| Crystal | Space group | Case | Theory | Remark | Result |
|---|---|---|---|---|---|
| orthorhombic Mo₂SSe₃ | Pmm2 | substitutional iron impurity at the molybdenum site (site 3 of 4), 1 out of 8 | HSE06 | - | calculated E_LUMO − E_HOMO 0.060 eV; total magnetization of the cell 2 μ_B; largest local spin magnetic moment μ_spin 3.130 μ_B |
| PbBi2Po4 | R-3m | - | OFR2 | - | calculated E_LUMO − E_HOMO 0.153 eV |
| two-layer pseudowollastonite (CaSiO3) | C2/c | Cr substituting for Si (site 2 of 2), 1 in 6 | PBEsol | - | calculated E_LUMO − E_HOMO 0.906 eV |
| monoclinic Cd₃Hg₃S₂Te₄ | Pm | substitutional chlorine impurity at the tellurium site (site 2 of 4), 1 out of 8 | PBEsol | - | calculated E_LUMO − E_HOMO 0.000 eV |
| rhombohedral Al₆Ge₅ | R3̄c | substitutional chlorine impurity at the aluminum site, 1 out of 24 | r2SCAN+rVV10 | - | calculated E_LUMO − E_HOMO 0.092 eV |
| zincblende GaP | - | substitutional selenium impurity at the gallium site, 12.5% Se substitution | HSE06 | - | calculated E_LUMO − E_HOMO 0.000 eV |
| SrRu2O6 | P-31m | Cl substituting for O, 1 in 18 | rev-vdW-DF2 | doubtful | calculated E_LUMO − E_HOMO 0.000 eV |
| tetragonal CdIn₂O₄ | I4₁/amd | substitutional chromium impurity at the indium site, 1 out of 8 | HSE06 | - | calculated E_LUMO − E_HOMO 2.205 eV; total magnetization of the cell 3 μ_B; largest local spin magnetic moment μ_spin 2.665 μ_B |
| rhombohedral GaAl₆P₂As₅ | R3m | neutral arsenic vacancy (site 1 of 5), 42-site supercell | BEEF-vdW | - | calculated E_LUMO − E_HOMO 0.000 eV |
| monoclinic Cs₂GeSe₃ | C2/m | substitutional arsenic impurity at the selenium site (site 1 of 3), 1 out of 18 | r2SCAN+D3(BJ) | - | calculated E_LUMO − E_HOMO 1.013 eV |
| scheelite-type KReO₄ | - | neutral rhenium vacancy, 24-site supercell | DD-r2SCANH | - | calculated E_LUMO − E_HOMO 2.401 eV; total magnetization of the cell 3 μ_B; largest local spin magnetic moment μ_spin 0.731 μ_B |
| tetragonal La₂PdO₂ | I4/mmm | substitutional gadolinium impurity at the lanthanum site, 1 out of 10 | HISS | - | calculated E_LUMO − E_HOMO 0.000 eV |
| wolframite-type MgMoO4 | P2/c | P substituting for O (next to 1 Mg and 2 Mo), 12.5% P | HSE06 | - | calculated E_LUMO − E_HOMO 1.147 eV; total magnetization of the cell 1 μ_B; largest local spin magnetic moment μ_spin 0.811 μ_B |
| monoclinic Hf₂Se₃ | P2₁/m | neutral native selenium interstitial, 30-site supercell | optB88-vdW | - | calculated E_LUMO − E_HOMO 0.000 eV |
| monoclinic VMn₂Se₃ | Pm | neutral selenium vacancy (next to 3 Mn and 1 V), 24-site supercell | rVV10 | - | calculated E_LUMO − E_HOMO 0.000 eV |
| In2Ga2PSb3 | Amm2 | Si substituting for Ga (next to 4 Sb), 1 in 8 | r2SCAN | - | calculated E_LUMO − E_HOMO 0.000 eV |